At the r²SCAN+rVV10 level, copper iron iodide (Cu2FeI4) (No. 121) shows a V/N of 30 Å³ per atom.

At the SCAN level, WC-type ruthenium monoboride (+2% biaxial strain parallel to (10-10)) shows a V/N of 10 Å³ per atom.

At the HSE12s level, intermetallic VWAuPt (No. 47) shows a V/N of 15 Å³ per atom.

According to DFT-LDA, InGaSeTe (No. 156) (-1% biaxial strain parallel to (0001)) has a V/N of 28 Å³ per atom.

At the HSE06+D3(BJ) level, Re3S5Se (No. 156) shows a V/N of 17 Å³ per atom.

According to HSE, manganese aluminum telluride (MnAl2Te4) (No. 121) has a V/N of 32 Å³ per atom.

At the DFT-LDA level, intermetallic SrPd7 (No. 225) shows a V/N of 15 Å³ per atom.

At the PET-MAD-S 1.6 (machine-learned potential) level, LuAgSSe (No. 166) (+3% biaxial strain parallel to (11-20)) shows a V/N of 23 Å³ per atom.